We ran r2SCAN+rVV10 on a t-ZrO2 (112) slab in vacuum (P42/nmc, 8 cation layers) (indexed on a 3.6 × 3.6 × 5.2 Å cell, with 3 H2O taken up on each face per 37 Å² cell) (remark: not checked against measurements; the bare film is only metastable; it may have no barrier to the lower form; some molecules are loosely bound and turn easily; sensitive to the arrangement of H; only metastable) and found that its IE shift vs. bare film (from bulk Ev, avg. of both faces) is 0.15 eV.